Simulation summary

## Cd2 Hg1 S4 Zn1 (P3m1)
Stillinger-Weber (force field) results
remark: without LO-TO splitting
highest-frequency Γ mode without LO–TO splitting: 445 cm^-1

## N3 Ta1 Ti2 (Cm)
revTPSS results
remark: doubtful: it includes the strain energy of another functional's geometry
ΔE_f: -1.38 eV atom⁻¹